HSE06-D3(BJ)//r2SCAN+rVV10 predicts that the etch step (*Si)3SiH + Cl2(g) → (*Si)3SiCl + HCl(g) (Cl2 replacing H) on Si(111) covered by 1 ML H (one per top Si atom) (surface area of 1.15 nm² per cell) (remark: r2SCAN+rVV10 missed its lab check on barriers; a lower path may exist) has a barrier height measured from the adsorbed state of 0.51 eV, a transition-state energy relative to the separated reactants of 0.26 eV, an activation energy of the reverse reaction, measured from the adsorbed products of 3.19 eV and a largest cumulative energy rise from any state to a later one on the reaction and desorption pathway of 0.51 eV.
HSE06-D3(BJ)//r2SCAN+rVV10 gives the reaction CoCp(CO)2 → Co(C5H5)(CO)* + CO (CoCp(CO)2 = dicarbonyl(cyclopentadienyl)cobalt) on methylated amorphous SiO2 (a model of SiOCH), with 2.8 Si-CH3 and 1.4 OH per nm² (1.45 nm² cell) (remark: r2SCAN+rVV10 missed its lab check on barriers; one patch of a glass that a learned potential made; the slab may have a lower form) a barrier height measured from the adsorbed state of 1.90 eV and a transition-state energy relative to the separated reactants of 1.08 eV.